K2SrNpF8 (Pmmm); DFT-r2SCAN; volume per atom: 17 Å³ per atom
Cs2MnS2 (Ibam); r2SCAN+rVV10; electron effective mass for density of states calculations: 0.82 m_0; conduction band effective density of states Nc at room temperature: 1.9e+19 cm⁻³; spacing of the two lowest conduction bands in the spin channel of the CBM: 0.31 eV; valence-band hole effective mass: 6.8 m_0; mh* (DOS): 8.1 m_0; effective density of states at the valence band edge at room temperature: 5.8e+20 cm⁻³